Calculated properties

| Formula | System | Method | Remark | Result |
|---|---|---|---|---|
| reaction Co(EtCp)2(g) + Al(C2H5)3(g) → CoAl(s) + 2 cyclo[C(CHCH3)CHCHCHCH](g) + 2 C2H4(g) + C2H6(g) + 3/2 H2(g) | - | ωB97M(2) with measured sublimation enthalpies and rev-vdW-DF2's formation energy of the solid | the same calculation in ωB97M-V missed its lab check | reaction enthalpy ΔH at T = 298 K 3.15 eV |
| OH-terminated amorphous Al$_{2}$O$_{3}$ (7.2 OH nm⁻²) | reaction Mo(CO)6 → Mo(CO)5* + CO at a full inhibitor layer of (dimethylamino)trimethylsilane (bound by SiMe3(NMe2) + H* → SiC3H9* + C2H7N; 2.7 per nm²), 1.11 nm² cell | optB88-vdW//r2SCAN+rVV10 | not checked against measurements; one patch of a glass that a learned potential made; the slab has a lower form | reaction energy with the products still adsorbed, referenced to the separated reactants 1.29 eV |
| bare Ru(0001) slab | reaction [C5H6O2]H* + Ru(EtCp)(dmpd) → [C5H6O2]Ru(EtCp)* + Hdmpd (Ru(EtCp)(dmpd) = (2,4-dimethylpentadienyl)(ethylcyclopentadienyl)ruthenium) at a full inhibitor layer of acetylacetone (enol) (bound by Hacac → C5H7O2* + ½ H2; 2.5 per nm²), less one molecule per cell,, 1.57 nm² cell, gas at 10 Pa | transition-state theory on optB88-vdW//r2SCAN+rVV10 | not checked against measurements; with estimated vibrations | log10 of the forward rate constant from the adsorbed state (s⁻¹) at 250 °C -4.9 |
| H2S adsorbed on amorphous SiO2 with 4.1 F per nm² | coverage 0.69 per nm², intact | ωB97M-V//r2SCAN+rVV10 | not checked against measurements; one small patch, and a learned potential made the glass; the surface is metastable, as it has a lower form | E$_{ads}$ (negative for stable adsorption) -0.31 eV |
| Si-O bond cleavage in Si(OH)$_{3}$-OB(OH)$_{2}$ (a borosilicate glass cluster model) by HF with H$_{3}$O⁺ in aqueous solution | 3 further explicit waters, etchant at 1 mol/L, its parts already together, associative path | LC-ωPBE-D3(BJ)/SMD//B3LYP-D4 | this method missed its lab check | overall free-energy barrier ΔG‡ (25 °C, largest climb from the reactants or any earlier minimum) 62.0 kJ mol⁻¹; log10 of the reaction rate per bond in 1/s from the Eyring equation at 25 °C with the preassociated etchant complex at 1 M 1.9 |
| fragmentation pathway [SiCl$_{3}$(NiPr$_{2}$)]⁺ → SiCl$_{2}$(NiPr$_{2}$) + [Cl]⁺ (gas phase) | - | ωB97M-V//ωB97X-D3(BJ) | not checked against measurements | dissociation energy at 0 K 9.61 eV |
| bare Si(001)-(2×1) surface, biaxial strain +3.0% | reaction Ge (second layer) + Si (top layer) → Ge (top layer) + Si (second layer) (direct exchange between the top two layers; the two bonded atoms swap places directly, with no adatom or vacancy to help), 2.51 nm² cell | RPBE//r2SCAN+rVV10 | not checked against measurements; a bare dimer is flat rather than buckled in some state; on this stretched face a flat dimer may be lower; other bonds change too | reaction energy -0.33 eV |
| aluminum acetylacetonate species Al(acac)(CH$_{3}$) on Mo(321) | acac: acetylacetonate | r2SCAN+rVV10//rev-vdW-DF2 | the same calculation in rev-vdW-DF2 missed its lab check | formation energy relative to Al(s), CH$_{4}$(g), H$_{2}$O(g) and H$_{2}$(g) 1.24 eV |